Calculated properties

WC gives antifluorite lithium oxide (+2.25% shear deformation between [001] and [110]) a lowest optical phonon frequency at Γ (imaginary shown as negative) of 418.1 1/cm.
MACE-MPA-0 (machine-learned potential) predicts that γ-titanium aluminide (at a pressure of 15 GPa) has a lowest optical phonon frequency at Γ (imaginary shown as negative) of 275.4 1/cm.